Simulation summary

When CoSb2-type iridium pernitride (+2.4% strain along [010], no Poisson relaxation) is calculated with r²SCAN (remark: without LO-TO splitting), the maximum zone-center phonon frequency (no LO-TO splitting) is 863 cm-1. We ran SevenNet-0 (machine-learned potential) on Pt8 Sc1 in I4/mmm and found that its lowest ω_opt(Γ) (< 0 if imaginary) is 53.52 cm-1. We ran PBEsol on Hf1 Mn1 Pt1 Ti1 in P4mm and found that its electronic density of states near the Fermi level (within about 0.2 eV) is 0.655 states/eV per atom and its Fermi-surface average of vF is 3.802 10⁵ m/s. When Ba1 Ca1 Ni1 in P2_1/m (-2% [100] uniaxial strain) is calculated with r²SCAN, the longest center-to-vertex distance in the Ni coordination polyhedron is 2.446 Å and the mean ε_trans is 0.673 %. We ran PBEsol on ordered Mg0.25Hg0.25Zn0.5Te in P3m1 ((0001) biaxial strain, ε = -1%) (remark: without LO-TO splitting) and found that its maximum zone-center phonon frequency (no LO-TO splitting) is 277 cm-1. We ran PBEsol on Lu2O2Te in P-3m1 (remark: doubtful: the gap is so narrow that the bands may be inverted) and found that its hole effective mass mh* harmonically averaged over directions is 0.330 m₀. When stannite-type Cu2CdSiTe4 ((001) biaxial strain, ε = +1%) is calculated with HSE06, the εzz (z normal to the (001) plane) is -1.205 %. When wurtzite beryllia (shear strain of +1.8% between the [0001] and [1-100] directions) is calculated with r²SCAN, the E_strain is 1.022 meV atom⁻¹ and the shear stress τ is 2.638 GPa. When C1 Hf1 Si1 Sn1 in P3m1 (same cell size and shape as GeSiCSn) is calculated with HSE06 (remark: without LO-TO splitting), the maximum zone-center phonon frequency (no LO-TO splitting) is 638 cm-1. We ran vdW-DF-cx on Al2 As7 Ga2 In3 in I-4m2 (remark: doubtful: the gap is so narrow that the bands may be inverted) and found that its average electron effective mass is 0.03 m₀. When ZrRhPdCu in Pmmm is calculated with LDA (VWN), the electronic density of states near the Fermi level (within about 0.2 eV) is 0.208 states/eV per atom and the Fermi-surface average of vF is 4.011 10⁵ m/s. We ran PET-MAD-S 1.6 (machine-learned potential) on ThCr2Si2-type LaNi2As2 ((001) biaxial strain, ε = +0.75%) and found that its lowest ω_opt(Γ) (< 0 if imaginary) is -34.53 cm-1.